Computed values

Compound, Space group, System, Method, Remark, Highest zone-center phonon frequency [cm-1]
Cu₂Al₂Te₃S, C2, lattice parameters set to Cu₂Ga₂Te₃S values, DFT (PBEsol), without LO-TO splitting, 382
ScTlSnBr₆, P312, uniaxial [11̄00] strain of -1.5%, DFT (r2SCAN), without LO-TO splitting, 228
TiPtSi, P6̄2m, -, DFT (r2SCAN), without LO-TO splitting, 412
Zr₃MoN₄, Pmm2, -, PET-OMat-S (machine-learned potential), without LO-TO splitting, 630
KMgSb, P6₃/mmc, -, DFT (r2SCAN), without LO-TO splitting, 275
GaGeAs, R3̄m, -, DFT (PBEsol), without LO-TO splitting, 288
Co₂HfGa, P4/mmm, (001) in-plane biaxial strain of -1.5%, hybrid DFT (HSE06), without LO-TO splitting, 258
Ba₂OsH₆, Fm3̄m, -, DFT (PBEsol), without LO-TO splitting, 1852
InAl₂PN₂, P3m1, -, DFT (r2SCAN), without LO-TO splitting, 751
In₅NP₃As, R3m, -, MACE-MPA-0 (machine-learned potential), without LO-TO splitting, 511
BaMg₄Ga₂Si, P4/mmm, -, PET-OMAD-S (machine-learned potential), without LO-TO splitting, 273
Sr₄HfGe₃O₁₂, P1̄, -, DFT (PBEsol), without LO-TO splitting, 837
LaAu2Zn2, I4/mmm, +1.5% uniaxial strain along [001], DFT (r2SCAN), without LO-TO splitting, 161
CoN, F4̄3m, uniaxial [110] strain of -1.5%, DFT-LDA, without LO-TO splitting, 673
ZrNH, F4̄3m, -, PET-OMAD-S (machine-learned potential), without LO-TO splitting, 1151
MoIr, P4/mmm, -, DFT (r2SCAN), without LO-TO splitting, 167
Rb₂AgAuTe₂, P6̄m2, lattice parameters set to K₂AgAuTe₂ values, N12, without LO-TO splitting, 147
In₃NAs₂, P3m1, -, hybrid DFT (HSE06), without LO-TO splitting, 506
TiTaC, I4₁md, -, SevenNet-l3i5 (machine-learned potential), without LO-TO splitting, 660
In₂ScAl₂N₅, R3m, -, MACE-MPA-0 (machine-learned potential), without LO-TO splitting, 757
PbGaAlS₄, P4/nbm, -, hybrid DFT (HSE06), without LO-TO splitting, 485
TaMo₂AlB₈, P6/mmm, -, DFT (PBEsol), without LO-TO splitting, 891
RbBa₂TaO₅, Immm, -, DFT (PBEsol), without LO-TO splitting, 673
Ca₂RhCuGa, Imm2, under 1.5 GPa pressure, DFT (r2SCAN), without LO-TO splitting, 237
SrSnN, P4/nmm, -, HSE12s, without LO-TO splitting, 669
GaScIn₂N₄, Cm, (100) in-plane biaxial strain of -2%, MACE-MPA-0 (machine-learned potential), without LO-TO splitting, 570
PtCu₂, Fm3̄m, -, MACE-MPA-0 (machine-learned potential), without LO-TO splitting, 172
Ba3As2P4N8O6, P-1, -2.4% uniaxial strain along [001], DFT (r2SCAN), without LO-TO splitting, 1180
W₄Ni₃, P6/mmm, -, DFT (PBEsol), without LO-TO splitting, 378
Hf₂ZrRuN₄, P4mm, -, PET-OMat-S (machine-learned potential), without LO-TO splitting, 748
1T-SiTe2, P-3m1, -, rVV10, without LO-TO splitting, 265
SrPtGe₃, I4mm, uniaxial [001] strain of +1.2%, DFT (r2SCAN), without LO-TO splitting, 226